First-principles data

crystal, space group, method, result
orthorhombic CaO₃V, -, r²SCAN+U, "root-mean-square displacement of oxygen atoms along a at 298 K 0.078 angstrom; rms displacement of O along the b axis at 298 K 0.081 angstrom; root mean square atomic displacement (O, ∥ c, 298 K) 0.078 angstrom"
orthorhombic Ba₂O₄Si, No. 62, r²SCAN, "root-mean-square displacement of barium atoms along a at 298 K 0.082 angstrom; rms displacement of Ba along the b axis at 298 K 0.098 angstrom; root mean square atomic displacement (Ba, ∥ c, 298 K) 0.096 angstrom; root-mean-square displacement of silicon atoms along a at 298 K 0.071 angstrom; rms displacement of Si along the b axis at 298 K 0.075 angstrom; root mean square atomic displacement (Si, ∥ c, 298 K) 0.074 angstrom"
As₂MnSr₂, No. 72, r²SCAN+rVV10, "root-mean-square displacement of arsenic atoms along a at 298 K 0.108 angstrom; rms displacement of As along the b axis at 298 K 0.098 angstrom; root mean square atomic displacement (As, ∥ c, 298 K) 0.090 angstrom"
GeRb₂Se₄Zn, No. 121, r²SCAN+rVV10, "root mean square atomic displacement (Se, ∥ c, 298 K) 0.110 angstrom; rms vibrational amplitude of selenium in a direction perpendicular to c at 298 K 0.118 angstrom"
orthorhombic BaH₂, -, r²SCAN, "root-mean-square displacement of barium atoms along a at 298 K 0.111 angstrom; rms displacement of Ba along the b axis at 298 K 0.105 angstrom; root mean square atomic displacement (Ba, ∥ c, 298 K) 0.108 angstrom; root-mean-square displacement of hydrogen atoms along a at 298 K 0.186 angstrom; rms displacement of H along the b axis at 298 K 0.181 angstrom; root mean square atomic displacement (H, ∥ c, 298 K) 0.182 angstrom"
B₁₆Co₅, No. 51, r²SCAN, "root-mean-square displacement of cobalt atoms along a at 298 K 0.055 angstrom; rms displacement of Co along the b axis at 298 K 0.058 angstrom; root mean square atomic displacement (Co, ∥ c, 298 K) 0.052 angstrom; root-mean-square displacement of boron atoms along a at 298 K 0.062 angstrom; rms displacement of B along the b axis at 298 K 0.061 angstrom; root mean square atomic displacement (B, ∥ c, 298 K) 0.063 angstrom"
AlB₄BiGa₂O₁₂, No. 5, r²SCAN, "root-mean-square displacement of oxygen atoms along a at 298 K 0.079 angstrom; rms displacement of O along the b axis at 298 K 0.072 angstrom; root mean square atomic displacement (O, ∥ c, 298 K) 0.074 angstrom"
Ba₂GeO₄, No. 11, r²SCAN, "root-mean-square displacement of oxygen atoms along a at 298 K 0.123 angstrom; rms displacement of O along the b axis at 298 K 0.161 angstrom; root mean square atomic displacement (O, ∥ c, 298 K) 0.122 angstrom"
Ba₂H₆NiO₆, No. 14, r²SCAN+U, "root-mean-square displacement of oxygen atoms along a at 298 K 0.123 angstrom; rms displacement of O along the b axis at 298 K 0.123 angstrom; root mean square atomic displacement (O, ∥ c, 298 K) 0.118 angstrom; root-mean-square displacement of hydrogen atoms along a at 298 K 0.177 angstrom; rms displacement of H along the b axis at 298 K 0.186 angstrom; root mean square atomic displacement (H, ∥ c, 298 K) 0.169 angstrom"
Cu2MnSiS4, I-42m, r²SCAN, "root mean square atomic displacement (S, ∥ c, 298 K) 0.094 angstrom; rms vibrational amplitude of sulfur in a direction perpendicular to c at 298 K 0.094 angstrom"
Al₃O₆Y, No. 15, r²SCAN, "root-mean-square displacement of oxygen atoms along a at 298 K 0.071 angstrom; rms displacement of O along the b axis at 298 K 0.072 angstrom; root mean square atomic displacement (O, ∥ c, 298 K) 0.070 angstrom"
La₂MgO₂Se₂, No. 115, r²SCAN, "root mean square atomic displacement (La, ∥ c, 298 K) 0.083 angstrom; rms vibrational amplitude of lanthanum in a direction perpendicular to c at 298 K 0.073 angstrom; root mean square atomic displacement (Mg, ∥ c, 298 K) 0.091 angstrom; rms vibrational amplitude of magnesium in a direction perpendicular to c at 298 K 0.112 angstrom; root mean square atomic displacement (O, ∥ c, 298 K) 0.098 angstrom; rms vibrational amplitude of oxygen in a direction perpendicular to c at 298 K 0.079 angstrom"
As₂CuGa₃Te₂, No. 115, r²SCAN+rVV10, "root mean square atomic displacement (Cu, ∥ c, 298 K) 0.118 angstrom; rms vibrational amplitude of copper in a direction perpendicular to c at 298 K 0.120 angstrom; root mean square atomic displacement (Ga, ∥ c, 298 K) 0.099 angstrom; rms vibrational amplitude of gallium in a direction perpendicular to c at 298 K 0.097 angstrom; root mean square atomic displacement (As, ∥ c, 298 K) 0.092 angstrom; rms vibrational amplitude of arsenic in a direction perpendicular to c at 298 K 0.088 angstrom"
Ga₂O₁₂RuSr₆, No. 12, r²SCAN, "root-mean-square displacement of strontium atoms along a at 298 K 0.086 angstrom; rms displacement of Sr along the b axis at 298 K 0.087 angstrom; root mean square atomic displacement (Sr, ∥ c, 298 K) 0.071 angstrom; root-mean-square displacement of gallium atoms along a at 298 K 0.060 angstrom; rms displacement of Ga along the b axis at 298 K 0.061 angstrom; root mean square atomic displacement (Ga, ∥ c, 298 K) 0.066 angstrom"
Hf₄MnO₂₄P₆, No. 148, r²SCAN+U, "root mean square atomic displacement (O, ∥ c, 298 K) 0.109 angstrom; rms vibrational amplitude of oxygen in a direction perpendicular to c at 298 K 0.107 angstrom"
Mn₃O₈Sr₂Y, No. 123, r²SCAN+U, "root mean square atomic displacement (Sr, ∥ c, 298 K) 0.083 angstrom; rms vibrational amplitude of strontium in a direction perpendicular to c at 298 K 0.082 angstrom; root mean square atomic displacement (Y, ∥ c, 298 K) 0.075 angstrom; rms vibrational amplitude of yttrium in a direction perpendicular to c at 298 K 0.063 angstrom; root mean square atomic displacement (Mn, ∥ c, 298 K) 0.064 angstrom; rms vibrational amplitude of manganese in a direction perpendicular to c at 298 K 0.058 angstrom"
Mg₂N₄SiTi, No. 31, r²SCAN, "root-mean-square displacement of magnesium atoms along a at 298 K 0.069 angstrom; rms displacement of Mg along the b axis at 298 K 0.068 angstrom; root mean square atomic displacement (Mg, ∥ c, 298 K) 0.080 angstrom; root-mean-square displacement of titanium atoms along a at 298 K 0.056 angstrom; rms displacement of Ti along the b axis at 298 K 0.057 angstrom; root mean square atomic displacement (Ti, ∥ c, 298 K) 0.063 angstrom"
Al2SiSe, I-42d, r²SCAN, "root mean square atomic displacement (Al, ∥ c, 298 K) 0.101 angstrom; rms vibrational amplitude of aluminum in a direction perpendicular to c at 298 K 0.102 angstrom; root mean square atomic displacement (Si, ∥ c, 298 K) 0.094 angstrom; rms vibrational amplitude of silicon in a direction perpendicular to c at 298 K 0.096 angstrom; root mean square atomic displacement (Se, ∥ c, 298 K) 0.091 angstrom; rms vibrational amplitude of selenium in a direction perpendicular to c at 298 K 0.090 angstrom"
HfZrON2, I4mm, r²SCAN, "root mean square atomic displacement (N, ∥ c, 298 K) 0.098 angstrom; rms vibrational amplitude of nitrogen in a direction perpendicular to c at 298 K 0.067 angstrom"
LiNbO3-type NiO₃Ti, -, r²SCAN+U, "root mean square atomic displacement (Ni, ∥ c, 298 K) 0.066 angstrom; rms vibrational amplitude of nickel in a direction perpendicular to c at 298 K 0.065 angstrom; root mean square atomic displacement (Ti, ∥ c, 298 K) 0.058 angstrom; rms vibrational amplitude of titanium in a direction perpendicular to c at 298 K 0.061 angstrom; root mean square atomic displacement (O, ∥ c, 298 K) 0.072 angstrom; rms vibrational amplitude of oxygen in a direction perpendicular to c at 298 K 0.070 angstrom"
O₂RbY, No. 166, r²SCAN, "root mean square atomic displacement (Rb, ∥ c, 298 K) 0.100 angstrom; rms vibrational amplitude of rubidium in a direction perpendicular to c at 298 K 0.108 angstrom; root mean square atomic displacement (Y, ∥ c, 298 K) 0.076 angstrom; rms vibrational amplitude of yttrium in a direction perpendicular to c at 298 K 0.063 angstrom; root mean square atomic displacement (O, ∥ c, 298 K) 0.085 angstrom; rms vibrational amplitude of oxygen in a direction perpendicular to c at 298 K 0.079 angstrom"
FeMg₁₄O₁₆Zn, No. 47, r²SCAN+U, "root-mean-square displacement of magnesium atoms along a at 298 K 0.064 angstrom; rms displacement of Mg along the b axis at 298 K 0.065 angstrom; root mean square atomic displacement (Mg, ∥ c, 298 K) 0.064 angstrom; root-mean-square displacement of zinc atoms along a at 298 K 0.065 angstrom; rms displacement of Zn along the b axis at 298 K 0.062 angstrom; root mean square atomic displacement (Zn, ∥ c, 298 K) 0.071 angstrom"
Ag2MgSiS4, I-4, r²SCAN, "root mean square atomic displacement (S, ∥ c, 298 K) 0.127 angstrom; rms vibrational amplitude of sulfur in a direction perpendicular to c at 298 K 0.117 angstrom"
BeLa₃LuS₇, No. 173, r²SCAN, "root mean square atomic displacement (La, ∥ c, 298 K) 0.108 angstrom; rms vibrational amplitude of lanthanum in a direction perpendicular to c at 298 K 0.092 angstrom; root mean square atomic displacement (Lu, ∥ c, 298 K) 0.073 angstrom; rms vibrational amplitude of lutetium in a direction perpendicular to c at 298 K 0.091 angstrom; root mean square atomic displacement (Be, ∥ c, 298 K) 0.098 angstrom; rms vibrational amplitude of beryllium in a direction perpendicular to c at 298 K 0.107 angstrom"
O₄Rb₄Sn, No. 2, r²SCAN, "root-mean-square displacement of oxygen atoms along a at 298 K 0.144 angstrom; rms displacement of O along the b axis at 298 K 0.146 angstrom; root mean square atomic displacement (O, ∥ c, 298 K) 0.152 angstrom"
Ag₂Ba₂F₂SSe, No. 99, r²SCAN, "root mean square atomic displacement (Ag, ∥ c, 298 K) 0.139 angstrom; rms vibrational amplitude of silver in a direction perpendicular to c at 298 K 0.156 angstrom; root mean square atomic displacement (Ba, ∥ c, 298 K) 0.103 angstrom; rms vibrational amplitude of barium in a direction perpendicular to c at 298 K 0.093 angstrom; root mean square atomic displacement (Se, ∥ c, 298 K) 0.111 angstrom; rms vibrational amplitude of selenium in a direction perpendicular to c at 298 K 0.100 angstrom"
CoSnZr, No. 189, r²SCAN, "root mean square atomic displacement (Zr, ∥ c, 298 K) 0.067 angstrom; rms vibrational amplitude of zirconium in a direction perpendicular to c at 298 K 0.069 angstrom; root mean square atomic displacement (Co, ∥ c, 298 K) 0.097 angstrom; rms vibrational amplitude of cobalt in a direction perpendicular to c at 298 K 0.068 angstrom; root mean square atomic displacement (Sn, ∥ c, 298 K) 0.069 angstrom; rms vibrational amplitude of tin in a direction perpendicular to c at 298 K 0.065 angstrom"
BaLa₂O₅Pt, No. 127, r²SCAN, "root mean square atomic displacement (Ba, ∥ c, 298 K) 0.103 angstrom; rms vibrational amplitude of barium in a direction perpendicular to c at 298 K 0.103 angstrom; root mean square atomic displacement (La, ∥ c, 298 K) 0.076 angstrom; rms vibrational amplitude of lanthanum in a direction perpendicular to c at 298 K 0.068 angstrom; root mean square atomic displacement (Pt, ∥ c, 298 K) 0.056 angstrom; rms vibrational amplitude of platinum in a direction perpendicular to c at 298 K 0.067 angstrom"
Rh₂SnV, No. 139, r²SCAN, "root mean square atomic displacement (Rh, ∥ c, 298 K) 0.085 angstrom; rms vibrational amplitude of rhodium in a direction perpendicular to c at 298 K 0.068 angstrom; root mean square atomic displacement (V, ∥ c, 298 K) 0.074 angstrom; rms vibrational amplitude of vanadium in a direction perpendicular to c at 298 K 0.070 angstrom; root mean square atomic displacement (Sn, ∥ c, 298 K) 0.070 angstrom; rms vibrational amplitude of tin in a direction perpendicular to c at 298 K 0.068 angstrom"
PbHoCuSe3, Pnma, r²SCAN, "root-mean-square displacement of copper atoms along a at 298 K 0.119 angstrom; rms displacement of Cu along the b axis at 298 K 0.134 angstrom; root mean square atomic displacement (Cu, ∥ c, 298 K) 0.137 angstrom; root-mean-square displacement of selenium atoms along a at 298 K 0.102 angstrom; rms displacement of Se along the b axis at 298 K 0.095 angstrom; root mean square atomic displacement (Se, ∥ c, 298 K) 0.101 angstrom"
Ba₂O₅Sc₂, No. 123, r²SCAN, "root mean square atomic displacement (Ba, ∥ c, 298 K) 0.117 angstrom; rms vibrational amplitude of barium in a direction perpendicular to c at 298 K 0.086 angstrom; root mean square atomic displacement (Sc, ∥ c, 298 K) 0.065 angstrom; rms vibrational amplitude of scandium in a direction perpendicular to c at 298 K 0.071 angstrom; root mean square atomic displacement (O, ∥ c, 298 K) 0.132 angstrom; rms vibrational amplitude of oxygen in a direction perpendicular to c at 298 K 0.095 angstrom"
BiClO₂Pb, No. 63, r²SCAN, "root-mean-square displacement of oxygen atoms along a at 298 K 0.094 angstrom; rms displacement of O along the b axis at 298 K 0.115 angstrom; root mean square atomic displacement (O, ∥ c, 298 K) 0.093 angstrom; root-mean-square displacement of chlorine atoms along a at 298 K 0.141 angstrom; rms displacement of Cl along the b axis at 298 K 0.162 angstrom; root mean square atomic displacement (Cl, ∥ c, 298 K) 0.134 angstrom"